First-principles data

A (11-20) film of Pt7Ni2 (about 7 Å thick ({211} on the underlying cubic axes), with Pd for the outermost Pt) was studied in DFT (LDA), where its density of states within about 0.2 eV of the Fermi level equals 1.916 states/eV per atom, its spin polarisation near the Fermi level equals -32.10 % and its largest spin moment on one atom equals 0.835 μB.
The (100) surface of CeAu4Zn2 (I4/mmm) (3.5 Å film) was studied in rVV10, where its density of states within about 0.2 eV of the Fermi level equals 1.059 states/eV per atom, its spin polarisation near the Fermi level equals 68.55 % and its largest spin moment on one atom equals 1.148 μB.
BaAuO2 (R-3m) was studied in SG4, where its density of states within about 0.2 eV of the Fermi level equals 1.510 states/eV per atom and its mean Fermi velocity equals 1.527 10⁵ m/s.
Within DFT (PBEsol), the (100) surface of BaIrRhSi2 (I-4m2) (8.2 Å film) is found to have a density of states within about 0.2 eV of the Fermi level of 0.455 states/eV per atom.
Within r2SCAN+SOC, the (10-10) surface of Zr3PtCu2Al3 (P-62m) (17.0 Å film) is found to have a density of states within about 0.2 eV of the Fermi level of 0.559 states/eV per atom.
Within DFT (r2SCAN), the (10-10) surface of NiWP2 (#194) (5.7 Å thick film) is found to have a density of states within about 0.2 eV of the Fermi level of 0.622 states/eV per atom.
The (10-11) surface of Ag7In6 (#166) (4.8 Å thick film) was studied in hybrid DFT (HSE06), where its density of states within about 0.2 eV of the Fermi level equals 0.396 states/eV per atom.
The (11-20) surface of LaAu2AgAl2 (#164) (11.0 Å thick film) was studied in DFT (r2SCAN), where its density of states within about 0.2 eV of the Fermi level equals 0.465 states/eV per atom.
Within PBEsol+D3(BJ), InAuSb2 (P3m1) is found to have a density of states within about 0.2 eV of the Fermi level of 0.564 states/eV per atom and a mean Fermi velocity of 6.213 10⁵ m/s.
ThCr2Si2-type TbFe2Ge2 (#139) was studied in DFT (PBEsol), where its density of states within about 0.2 eV of the Fermi level equals 1.955 states/eV per atom, its spin polarisation near the Fermi level equals -73.59 % and its largest spin moment on one atom equals 5.901 μB.
Within DFT (LDA), the (10-10) surface of Sc3NiAl3Si2 (#189) (17.0 Å thick film) is found to have a density of states within about 0.2 eV of the Fermi level of 0.422 states/eV per atom.
Within DFT (PBEsol), the (010) surface of In3Ga2Te5 (#12) (8.5 Å thick film) is found to have a density of states within about 0.2 eV of the Fermi level of 0.337 states/eV per atom.